SiH$_2$⁺ formation from an isolated Si$_2$H$_4$ molecule (e⁻ + Si$_2$H$_4$ → SiH$_2$ + SiH$_2$⁺ + 2e⁻), parent molecule: disilene; PBE0-D3(BJ)//ωB97X-D3(BJ) (remark: not checked against measurements); 0 K thermochemical threshold energy 11.75 eV
diamond-cubic Ge (Fd-3m), Ru on Ge's site, neutral, 1e20 defects/cm³; HSE06 (partly with r2SCAN force constants) + T-matrix and Boltzmann transport (remark: the same calculation in r2SCAN missed its lab check; from a small supercell, whose images affect the defect strongly); κ$_L$ reduction at room temperature 23 %; defect contribution to the thermal resistivity at room temperature 4.5 m K/kW
gas-phase ion-pair formation e⁻ + CF2CFCF2 → CF2=C=CF2⁺ + F⁻ + e⁻, parent molecule: pentafluoroallyl radical; B2GP-PLYP-D3(BJ)//ωB97X-D3(BJ) (remark: not checked against measurements); 0 K thermochemical threshold energy 9.31 eV
amorphous SiO2 with 4.1 OH per nm², reaction O-H* + Ru(PhEt)(Et-chd) → O-Ru(Et-chd)(PhEt·H)* (Ru(PhEt)(Et-chd) = (1-ethyl-1,4-cyclohexadiene)(ethylbenzene)ruthenium), 1.45 nm² cell, gas at 10 Pa; transition-state theory on optB88-vdW//r2SCAN+rVV10 (remark: r2SCAN+rVV10 missed its lab check on sticking probabilities; a lower path may exist; an approximate top, which may be no true saddle; one patch of a glass that a learned potential made; the adsorbed and transition states count from slightly different forms of the surface; the slab has a lower form; with estimated vibrations); base-10 logarithm of the unimolecular rate constant from the adsorbed state in s⁻¹ at 250 °C 1.3
the reaction CHCHO* + O* → CCHO* + OH* on Mo(321); harmonic transition-state theory on r2SCAN+rVV10//rev-vdW-DF2 (remark: the same calculation in rev-vdW-DF2 missed its lab check on barriers); 200 °C forward rate constant per site at unit coverages, log10(k/s⁻¹) 1.7; 300 °C forward rate constant per site at unit coverages, log10(k/s⁻¹) 3.7; 400 °C forward rate constant per site at unit coverages, log10(k/s⁻¹) 5.0; log₁₀(k_−1/s⁻¹), reverse step, per site with θ = 1 for each reacting adsorbate, T = 300 °C 4.0
perovskite BaTiO3 with 1 Ti vacancy and 2 O vacancies in 8 formula units, lowest arrangement found, stress-free, space group Cm, pseudocubic axes a ≤ b ≤ c; PBEsol on r2SCAN+rVV10 geometries (remark: not checked against measurements); mean Born effective charge Z*$_{aa}$ of O -2.84 e; ⟨Z*$_{bb}$⟩ of O -2.84 e; site-averaged BEC of O along c -2.70 e
a-Si$_3$N$_4$ with 4.3 NH$_2$/nm² and 4.3 NH/nm², pinacolborane adsorbed, A = 1.16 nm² per cell; HSE06-D3(BJ)//r2SCAN+rVV10 (remark: not checked against measurements; one patch of a glass that a learned potential made; the slab has a lower form); ΔE$_{ads}$ for the molecularly adsorbed state (negative = stable) -1.01 eV
isolated neutral Mg–Pb atom pair, lowest-energy state found, ratio of the interatomic potential to the unscreened nuclear repulsion; scalar-relativistic r2SCAN (remark: not checked against measurements); screening function Φ(R = 0.6 Å) 0.0351; screening function Φ(R = 0.7 Å) 0.0247; screening function Φ(R = 0.8 Å) 0.0178; screening function Φ(R = 0.9 Å) 0.0129
the reaction MoO2Br2* + H* → MoO2Br* + HBr* on Si-terminated hexagonal MoSi2(10-11); harmonic transition-state theory on rev-vdW-DF2 (remark: this method missed its lab check on barriers); 200 °C forward rate constant per site at unit coverages, log10(k/s⁻¹) -2.1; 300 °C forward rate constant per site at unit coverages, log10(k/s⁻¹) 0.6; 400 °C forward rate constant per site at unit coverages, log10(k/s⁻¹) 2.5; log₁₀(k_−1/s⁻¹), reverse step, per site with θ = 1 for each reacting adsorbate, T = 300 °C 8.6
am-InGaZnO$_4$, O atom (bonded to 2 In and 2 Zn; 2.81 Å from the defect) at interstitial H (charge +1; as a hydroxyl; nearest metals Zn at 2.2 Å, Zn at 2.4 Å, Zn at 2.7 Å, In at 2.7 Å and In at 2.9 Å); r2SCAN (remark: not checked against measurements; a learned potential made the glass; without the cell's charged background, about 0.2 eV higher per unit of positive charge; with the core hole its sign may differ); initial-state ΔBE(O 1s) vs. the O mean in the defect-free film 0.01 eV; change in the atom's initial-state O 1s binding energy on introducing the defect 0.10 eV
am-In$_2$O$_3$, In atom (bonded to 6 O; to 5 O without the defect; 3.74 Å from the defect) at interstitial H (charge +1; as a hydroxyl; nearest metals In at 2.5 Å, In at 2.6 Å, In at 2.7 Å, In at 2.7 Å and In at 2.7 Å); r2SCAN (remark: not checked against measurements; a learned potential made the glass; without the cell's charged background, about 0.2 eV higher per unit of positive charge; with the core hole its sign may differ); initial-state ΔBE(In 1s) vs. the In mean in the defect-free film 0.11 eV; change in the atom's initial-state In 1s binding energy on introducing the defect 0.03 eV
h-BN (P63/mmc), P on N's site, in the growth that favours it most, with chemical potentials relative to the elements of 0 eV for P and -1.82 eV for N; r2SCAN+rVV10 with HSE06 band edges + a polaron self-interaction correction (remark: not converged with the cell's size; not checked against measurements); defect formation energy of the +1 charge state for E$_F$ at the valence band edge 2.94 eV